r²SCAN on r²SCAN+rVV10 geometries predicts that the reaction Si-O + H2 → Si-H + H-O of one molecule with one Si-O bond in SiO₂ (amorphous, densified) (one site chosen for a low-lying TS, d(Si–O) = 1.65 Å, ∠Si–O–Si = 123°, 4 O on the attacked Si, 2 Si on the leaving O) (remark: barely checked against measurements; the glass is a bond-switching model; probably about 0.2 eV too low, to judge by coupled cluster on molecules) has a barrier height ΔE‡ relative to the infinitely separated molecule and glass of 1.82 eV and a ΔE‡ relative to the molecule's lowest minimum beside the bond of 1.66 eV.

r²SCAN with half a core hole gives an O atom (neighbours Zn at 2.05 Å (which has 4 O), In at 2.08 Å (4 O), In at 2.10 Å (6 O), In at 2.17 Å (5 O); 2.25 Å from the defect) at an O vacancy (charge +2; the missing O was bonded to 1 In and 3 Zn; nearest metals Zn at 1.9 Å, Zn at 2.4 Å, Zn at 2.4 Å, In at 2.6 Å and Zn at 3.1 Å) in a-InGaZnO (In:Ga:Zn = 2:1:2) (1 eV broadening applied, energy calibrant: measured ZnO peak) (remark: such values missed their lab check; a learned potential made the glass) an O K-edge absorption onset at a cross section of 0.25 Mb of 531.46 eV, an intensity-weighted mean energy of the O K-edge absorption (528–548 eV) of 538.71 eV, an O K-edge XANES peak energy (peak 1 of 2) of 534.2 eV and a position of the 2nd of 2 oxygen K-edge absorption peaks of 537.9 eV.

HSE06//r²SCAN+rVV10 gives HF-modified GaN(0001) (3.8 HF adsorbed per nm², top Ga initially 75% NH₂-capped and 25% NH₃-capped) (surface unit cell of 1.05 nm²) (remark: the polar slab has an unscreened field) a valence band maximum of the slab's upper half relative to vacuum of -6.08 eV and a lowest unoccupied eigenvalue of the upper half of the slab, aligned to the vacuum level of -1.85 eV.

rev-vdW-DF2 predicts that Ir in place of one Mo atom 4.6 Å below the Mo(100) surface (remark: this method missed its lab check on pure metals) has a substitution energy E_sub (Ir on the Mo site, elemental solid reference states) of 0.06 eV.

HSE06 gives an Y atom occupying a Zr lattice site next to an O monovacancy in m-zirconium oxide (charge 0, spin 1/2, on the O site with 3 Zr at a mean 2.09 Å, about C1 symmetry, nucleus: O with 3 Zr at 2.05 to 2.20 Å, 3.77 Å from the atom with the most spin) a ¹⁷O isotropic hyperfine coupling constant of -5.35 MHz, an axial component of the ¹⁷O hyperfine tensor, (A∥ − A_iso)/2 of -1.41 MHz, a nuclear quadrupole coupling constant of ¹⁷O of 1.04 MHz, an asymmetry parameter η of 0.87, a net spin within the atom's Voronoi cell of 0.035 electrons and a PAW-sphere s spin population of the atom of 0.001 electrons.

optB86b-vdW on r²SCAN geometries gives solute Zr atoms in Ru1 Ti1 in No. 221 (rich limits from the elemental reference phases or the onset of spontaneous vacancy formation, neglecting secondary compound phases) (remark: the same calculation in r2SCAN missed its lab check; this route is in doubt) an equilibrium activation energy for diffusion by the Ti vacancy mechanism, relative to its most stable site (Ru-rich limit) of 4.33 eV and an equilibrium activation energy Q for diffusion via Ti vacancies in the Ti-rich limit, measured from its lowest-energy site of 5.86 eV.

PBEsol on r²SCAN+rVV10 geometries predicts that perovskite CaTiO₃ with 1 La and 1 Na both substituting for Ca per 8 formula units (configuration: lowest-energy found, stress: none, space group: Pm, axes: pseudocubic (a ≤ b ≤ c)) (remark: not checked against measurements) has a mean Born effective charge Z*aa of La of 4.01 e, an average Born effective charge of La along the b axis of 3.80 e, an average c-axis Born charge of lanthanum of 4.32 e, a mean Born effective charge Z*aa of Ti of 6.95 e, an average Born effective charge of Ti along the b axis of 6.73 e and an average c-axis Born charge of titanium of 6.67 e.

HSE06 ΔSCF on r²SCAN geometries gives Be on Ga's site next to N on As's site in zinc-blende GaAs in F-43m (charge -1, atom: Be with 1 N at 1.77 Å and 3 As at 2.43 to 2.44 Å, part of the defect) (remark: such values missed their lab check, which had only other elements; one k-point can split like atoms by about 0.3 eV) a Be 1s core-level binding energy shift relative to substitutional Be on the Ga site in charge state -1 of 0.86 eV.